[GGA-PBEsol] ScZr3N4 (Pm-3m, cubic): density = 6.69 g/cm³, states at Fermi level = 0.28 per eV per atom
[r²SCAN+rVV10] Bi2WO6 (C2/m): density = 9.42 g/cm³, energy above competing phases = 21 meV/atom, cohesive energy = 5.25 eV/atom; vs experiment: Bi2WO6 (Pca21): density 9.5 g/cm³
[r²SCAN] FePd8 (I4/mmm, tetragonal): density = 11.40 g/cm³, energy above competing phases = -7 meV/atom, cohesive energy = 4.27 eV/atom, states at Fermi level = 0.76 per eV per atom
[r²SCAN] ZrGe (Cmcm, orthorhombic): density = 7.25 g/cm³, energy above competing phases = 12 meV/atom, cohesive energy = 5.65 eV/atom, states at Fermi level = 0.29 per eV per atom
[r²SCAN] AlTi3N4 (Pm-3m): density = 5.08 g/cm³, energy above competing phases = 169 meV/atom, cohesive energy = 6.29 eV/atom, states at Fermi level = 0.37 per eV per atom
[r²SCAN] NbSiSb (P4/nmm): density = 7.35 g/cm³, energy above competing phases = -28 meV/atom, cohesive energy = 5.01 eV/atom, states at Fermi level = 0.16 per eV per atom
[r²SCAN+rVV10] ZnBeTe2 (I-42d, tetragonal): density = 5.46 g/cm³, energy above competing phases = 6 meV/atom, cohesive energy = 3.14 eV/atom
[r²SCAN] Sc3Pd2In3 (P-62m, hexagonal): density = 7.08 g/cm³, energy above competing phases = 1 meV/atom, cohesive energy = 4.20 eV/atom, states at Fermi level = 0.56 per eV per atom
[r²SCAN] BaGe (Cmcm, orthorhombic): density = 5.27 g/cm³, energy above competing phases = -30 meV/atom, cohesive energy = 3.67 eV/atom, states at Fermi level = 0.22 per eV per atom
[r²SCAN] SrPt6P2 (Pa-3, cubic): density = 14.20 g/cm³, energy above competing phases = -39 meV/atom, cohesive energy = 5.49 eV/atom, states at Fermi level = 0.36 per eV per atom
[r²SCAN+U] MnZr2O6 (C2/m): density = 5.73 g/cm³, energy above competing phases = 124 meV/atom
[r²SCAN] Zr3AlC (Cmcm, orthorhombic): density = 5.70 g/cm³, energy above competing phases = 2 meV/atom, cohesive energy = 6.34 eV/atom, states at Fermi level = 0.67 per eV per atom
[r²SCAN] Ba3Lu4O9 (R3, rhombohedral): density = 8.00 g/cm³, energy above competing phases = -8 meV/atom, cohesive energy = 6.51 eV/atom
[r²SCAN] Ba3MgNb2O9 (P-3m1): density = 6.19 g/cm³, energy above competing phases = -57 meV/atom, cohesive energy = 6.28 eV/atom; vs experiment: density 6.211 g/cm³ (hexagonal perovskite, ceramic, X-ray density)
[r²SCAN] PdPtTe3 (R-3m, rhombohedral): density = 9.27 g/cm³, energy above competing phases = 15 meV/atom, cohesive energy = 3.71 eV/atom, states at Fermi level = 0.34 per eV per atom
[r²SCAN] RbPd5Sb3 (Cmcm, orthorhombic): density = 8.32 g/cm³, energy above competing phases = -3 meV/atom, cohesive energy = 3.71 eV/atom, states at Fermi level = 0.38 per eV per atom
[HSE] Cu6TaNbS8 (P-4m2): density = 4.37 g/cm³, energy above competing phases = 0 meV/atom
[r²SCAN+rVV10] ScRh4In3 (I4/mmm): density = 10.26 g/cm³, energy above competing phases = 0 meV/atom, cohesive energy = 5.17 eV/atom, states at Fermi level = 0.39 per eV per atom
[r²SCAN] Tm4NiTl (F-43m, cubic): density = 10.56 g/cm³, energy above competing phases = 5 meV/atom, states at Fermi level = 0.90 per eV per atom
[r²SCAN] Mg2NF (I4_1/amd, tetragonal): density = 3.10 g/cm³, energy above competing phases = 4 meV/atom, cohesive energy = 4.29 eV/atom; vs experiment: density 3.07 g/cm³ (tetragonal, X-ray density, powder X-ray diffraction)
[r²SCAN] RuB4 (Pmmn, orthorhombic): density = 5.94 g/cm³, energy above competing phases = 98 meV/atom, cohesive energy = 6.30 eV/atom, states at Fermi level = 0.05 per eV per atom
[r²SCAN+U] Sr2Cu3O5 (Cmmm, orthorhombic): density = 5.61 g/cm³, energy above competing phases = 10 meV/atom
[r²SCAN] Sr2GaSbO6 (R-3): density = 6.30 g/cm³, cohesive energy = 5.07 eV/atom; vs experiment: Sr2GaSbO6 (tetragonal, I4/m): density 6.22 g/cm³
[r²SCAN] Sr2ZnSbP (Cmc2_1, orthorhombic): density = 4.47 g/cm³, energy above competing phases = -6 meV/atom, cohesive energy = 3.27 eV/atom